We ran LAK on r2SCAN geometries on an O atom (bonded to 2 Ga and 1 Zn; 3.89 Å from the defect) at interstitial H (charge -1; as H on metal; nearest metals Ga at 1.6 Å, Ga at 2.5 Å, Ga at 2.9 Å, Ga at 3.0 Å and Ga at 3.2 Å) in amorphous ternary oxide containing gallium and zinc in a mole ratio of 2 to 1 (remark: such values missed their lab check; a learned potential made the glass; usually not the lowest form at this charge) and found that its ¹⁷O QCC (C_Q) is 4.85 MHz. We ran HSE06 on r2SCAN geometries on an O atom (bonded to 3 Ga; 3.76 Å from the defect) (the higher in coupling of 2 such) at interstitial H (charge +1; as a hydroxyl; nearest metals Ga at 2.4 Å, Ga at 2.4 Å, Ga at 2.6 Å, Ga at 2.7 Å and Ga at 3.4 Å) in amorphous Ga2O3 (a-Ga2O3) (remark: such values missed their lab check; a learned potential made the glass) and found that its ¹⁷O QCC (C_Q) is 6.33 MHz. We ran LAK on r2SCAN geometries on an O atom (bonded to 2 In and 1 Zn; 2.79 Å from the defect) at an O vacancy holding one H (charge +1; as H on metal; the missing O was bonded to 1 In, 1 Ga and 1 Zn; nearest metals Ga at 1.7 Å, In at 2.3 Å, Zn at 2.4 Å, In at 3.3 Å and Zn at 3.3 Å) in amorphous 2:1:2 indium-gallium-zinc oxide (remark: such values missed their lab check; a learned potential made the glass) and found that its ¹⁷O QCC (C_Q) is 5.05 MHz. When an O atom (bonded to 2 In and 1 Ga; 3.08 Å from the defect) at an O vacancy holding one H (charge +1; as H on metal; the missing O was bonded to 3 In and 1 Ga; nearest metals In at 2.0 Å, In at 2.1 Å, Ga at 2.4 Å, In at 2.6 Å and In at 3.8 Å) in amorphous ternary oxide containing indium and gallium in a mole ratio of 1 to 1 is calculated with LAK on r2SCAN geometries (remark: such values missed their lab check; a learned potential made the glass), the ¹⁷O QCC (C_Q) is 4.38 MHz. When an O atom (bonded to 2 In, 1 Ga and 1 Zn; 3.77 Å from the defect) at interstitial H (charge +1; as a hydroxyl; nearest metals Zn at 2.2 Å, Zn at 2.4 Å, Zn at 2.4 Å, Zn at 2.5 Å and Zn at 3.2 Å) in amorphous In-Ga-Zn oxide (In:Ga:Zn = 2:1:3) is calculated with DFT (r2SCAN) (remark: such values missed their lab check; a learned potential made the glass; includes a lasting rearrangement of the glass), the ¹⁷O QCC (C_Q) is -3.55 MHz and the electric field gradient asymmetry parameter is 0.62. When an O atom (bonded to 2 Ga and 1 Zn; to 1 In, 2 Ga and 1 Zn without the defect; 2.36 Å from the defect) at an O vacancy (charge +2; the missing O was bonded to 2 Ga and 1 Zn; nearest metals Ga at 1.9 Å, Zn at 2.3 Å, Ga at 2.6 Å, Zn at 3.2 Å and Zn at 3.2 Å) in amorphous 1:2:1 indium-gallium-zinc oxide is calculated with LAK on r2SCAN geometries (remark: such values missed their lab check; a learned potential made the glass), the ¹⁷O QCC (C_Q) is 4.77 MHz. We ran HSE06 on r2SCAN geometries on an O atom (bonded to 1 Ga and 3 Zn; 3.73 Å from the defect) at interstitial H (charge -1; as a hydroxyl; nearest metals Zn at 2.6 Å, Zn at 2.7 Å, Zn at 2.9 Å, Ga at 3.0 Å and In at 3.2 Å) in amorphous 1:3:6 indium-gallium-zinc oxide (remark: such values missed their lab check; a learned potential made the glass; it may ionize in a larger cell; metals trap two of the electrons, and in HSE06 such forms are almost never as stable as charge +1) and found that its ¹⁷O QCC (C_Q) is 3.22 MHz. When an O atom (bonded to 2 Ga and 1 Zn at 1.81 to 1.96 Å) in amorphous In-Ga-Zn oxide (In:Ga:Zn = 3:2:1) (defect-free, quenched sample 7) is calculated with DFT (r2SCAN) (remark: such values missed their lab check; a learned potential made the glass), the ¹⁷O QCC (C_Q) is 5.55 MHz and the electric field gradient asymmetry parameter is 0.42. We ran DFT (r2SCAN) on an O atom (bonded to 3 Ga; to 4 Ga without the defect; 2.25 Å from the defect) at an O vacancy (charge +2; the missing O was bonded to 3 Ga; nearest metals Ga at 2.0 Å, Ga at 2.1 Å, Ga at 2.7 Å, Ga at 2.7 Å and Zn at 3.2 Å) in amorphous ternary oxide containing gallium and zinc in a mole ratio of 5 to 1 (remark: such values missed their lab check; a learned potential made the glass) and found that its ¹⁷O QCC (C_Q) is 5.15 MHz and its electric field gradient asymmetry parameter is 0.61. When an O atom (bonded to 2 Ga and 1 Zn; to 2 Ga and 2 Zn without the defect; 3.58 Å from the defect) at interstitial H (charge -1; as a hydroxyl; nearest metals Zn at 2.4 Å, Zn at 2.5 Å, Ga at 2.6 Å, Zn at 2.7 Å and Ga at 2.9 Å) in amorphous Ga-Zn oxide (Ga:Zn = 1:1) is calculated with DFT (r2SCAN) (remark: such values missed their lab check; a learned potential made the glass; metals trap two of the electrons), the ¹⁷O QCC (C_Q) is 4.00 MHz and the electric field gradient asymmetry parameter is 0.70. When an O atom (bonded to 1 Ga and 2 Zn; 2.82 Å from the defect) at an O vacancy holding one H (charge +1; as H on metal; the missing O was bonded to 1 Ga and 2 Zn; nearest metals Ga at 1.8 Å, Zn at 1.9 Å, Zn at 2.4 Å, Zn at 3.3 Å and Zn at 3.4 Å) in amorphous ternary oxide containing gallium and zinc in a mole ratio of 1 to 2 is calculated with DFT (r2SCAN) (remark: such values missed their lab check; a learned potential made the glass), the ¹⁷O QCC (C_Q) is 4.71 MHz and the electric field gradient asymmetry parameter is 0.59. We ran HSE06 on r2SCAN geometries on an O atom (bonded to 1 In and 3 Zn; 3.34 Å from the defect) at an O vacancy with one H 3.8 Å away (charge -1; as H on metal; the missing O was bonded to 3 In and 1 Zn; the metals nearest to the vacant site are Zn at 1.8 Å, In at 1.8 Å, In at 2.2 Å, Zn at 2.9 Å and In at 3.2 Å) in amorphous ternary oxide containing indium and zinc in a mole ratio of 2 to 1 (remark: such values missed their lab check; a learned potential made the glass; it may ionize in a larger cell; metals trap two of the electrons, and in HSE06 such forms are almost never as stable as charge +1) and found that its ¹⁷O QCC (C_Q) is 1.51 MHz. We ran DFT (r2SCAN) on an O atom (bonded to 4 In; 3.37 Å from the defect) (the higher in coupling of 2 such) at an O vacancy (charge +2; the missing O was bonded to 2 In and 1 Zn; nearest metals In at 2.4 Å, Zn at 2.5 Å, In at 2.6 Å, In at 3.3 Å and In at 3.6 Å) in amorphous 10:1:1 indium-gallium-zinc oxide (remark: such values missed their lab check; a learned potential made the glass; the structure isn't a minimum in HSE06; includes a lasting rearrangement of the glass) and found that its ¹⁷O QCC (C_Q) is 1.95 MHz and its electric field gradient asymmetry parameter is 0.30. When an O atom (bonded to 3 Ga; 2.53 Å from the defect) at an O vacancy holding one H (charge -1; as H on metal; the missing O was bonded to 3 Ga; nearest metals Ga at 1.4 Å, Ga at 1.9 Å, Ga at 2.0 Å, Ga at 3.2 Å and Ga at 3.5 Å) in amorphous In-Ga oxide (In:Ga = 1:5) is calculated with HSE06 on r2SCAN geometries (remark: such values missed their lab check; a learned potential made the glass; metals trap two of the electrons, and in HSE06 such forms are almost never as stable as charge +1), the ¹⁷O QCC (C_Q) is 3.68 MHz. We ran HSE06 on r2SCAN geometries on an O atom (bonded to 3 Ga at 1.86 to 2.09 Å) in amorphous 2:3:1 indium-gallium-zinc oxide (defect-free, quenched sample 7) (remark: such values missed their lab check; a learned potential made the glass) and found that its ¹⁷O QCC (C_Q) is 4.37 MHz. When an O atom (bonded to 2 In and 1 Ga; 2.79 Å from the defect) at an O vacancy holding one H (charge -1; as H on metal; the missing O was bonded to 1 In and 2 Ga; nearest metals Ga at 1.6 Å, In at 1.7 Å, Ga at 2.1 Å, In at 3.5 Å and In at 3.6 Å) in amorphous 4:1:1 indium-gallium-zinc oxide is calculated with LAK on r2SCAN geometries (remark: such values missed their lab check; a learned potential made the glass; it may ionize in a larger cell; metals trap two of the electrons, and in HSE06 such forms are almost never as stable as charge +1), the ¹⁷O QCC (C_Q) is 3.26 MHz. When an O atom (bonded to 3 In and 1 Zn; 3.93 Å from the defect) at interstitial H (charge +1; as a hydroxyl; nearest metals In at 2.6 Å, In at 2.7 Å, In at 2.7 Å, In at 2.8 Å and In at 2.9 Å) in amorphous ternary oxide containing indium and zinc in a mole ratio of 1 to 1 is calculated with DFT (r2SCAN) (remark: such values missed their lab check; a learned potential made the glass), the ¹⁷O QCC (C_Q) is -2.41 MHz and the electric field gradient asymmetry parameter is 0.26. We ran HSE06 on r2SCAN geometries on an O atom (bonded to 3 In and 1 Zn at 2.01 to 2.22 Å) in amorphous In-Ga-Zn oxide (In:Ga:Zn = 5:1:6) (defect-free, quenched sample 7) (remark: such values missed their lab check; a learned potential made the glass) and found that its ¹⁷O QCC (C_Q) is 1.75 MHz. When an O atom (bonded to 1 In, 1 Ga and 2 Zn; 2.55 Å from the defect) at an O vacancy (charge +2; the missing O was bonded to 2 Ga and 2 Zn; nearest metals Ga at 2.1 Å, Zn at 2.2 Å, Zn at 2.3 Å, Ga at 2.4 Å and In at 3.4 Å) in melt-quenched amorphous InGaZnO4 (quench rate 3 K/ps) is calculated with HSE06 on r2SCAN geometries (remark: such values missed their lab check; a learned potential made the glass), the ¹⁷O QCC (C_Q) is -3.85 MHz. When an O atom (bonded to 3 Ga at 1.87 to 1.92 Å) in amorphous 1:4:1 indium-gallium-zinc oxide (defect-free, quenched sample 7) is calculated with HSE06 on r2SCAN geometries (remark: such values missed their lab check; a learned potential made the glass), the ¹⁷O QCC (C_Q) is 5.91 MHz. We ran LAK on r2SCAN geometries on an O atom (bonded to 1 In, 1 Ga and 1 Zn; to 2 In, 1 Ga and 1 Zn without the defect; 3.54 Å from the defect) at an O vacancy with one H 2.8 Å away (charge -1; as H on metal; the missing O was bonded to 3 In; the metals nearest to the vacant site are In at 1.9 Å, In at 2.0 Å, In at 2.5 Å, In at 3.1 Å and In at 3.2 Å) in amorphous 4:2:3 indium-gallium-zinc oxide (remark: such values missed their lab check; a learned potential made the glass; metals trap two of the electrons, and in HSE06 such forms are almost never as stable as charge +1) and found that its ¹⁷O QCC (C_Q) is 2.85 MHz. We ran LAK on r2SCAN geometries on an O atom (bonded to 1 Ga and 2 Zn; 3.24 Å from the defect) at interstitial H (charge +1; as a hydroxyl; nearest metals Zn at 2.4 Å, In at 2.5 Å, Zn at 2.5 Å, In at 2.6 Å and Zn at 2.7 Å) in amorphous In-Ga-Zn oxide (In:Ga:Zn = 1:1:4) (remark: such values missed their lab check; a learned potential made the glass; includes a lasting rearrangement of the glass) and found that its ¹⁷O QCC (C_Q) is 4.48 MHz. When an O atom (bonded to 2 In and 1 Ga; 3.56 Å from the defect) at an O vacancy holding one H (charge -1; as H on metal; the missing O was bonded to 1 In and 3 Zn; nearest metals Zn at 1.7 Å, Zn at 1.9 Å, In at 2.0 Å, Zn at 2.1 Å and Zn at 3.3 Å) in amorphous 3:1:2 indium-gallium-zinc oxide is calculated with HSE06 on r2SCAN geometries (remark: such values missed their lab check; a learned potential made the glass; it may ionize in a larger cell; metals trap two of the electrons, and in HSE06 such forms are almost never as stable as charge +1), the ¹⁷O QCC (C_Q) is 5.29 MHz. When an O atom (bonded to 2 In and 1 Ga; 3.78 Å from the defect) at an O vacancy holding two H (charge +2; as one H on metal and a hydroxyl; the missing O was bonded to 4 In; nearest metals In at 2.2 Å, In at 2.2 Å, In at 2.2 Å, In at 2.7 Å and In at 3.8 Å) in amorphous ternary oxide containing indium and gallium in a mole ratio of 3 to 1 is calculated with LAK on r2SCAN geometries (remark: such values missed their lab check; a learned potential made the glass), the ¹⁷O QCC (C_Q) is 4.98 MHz.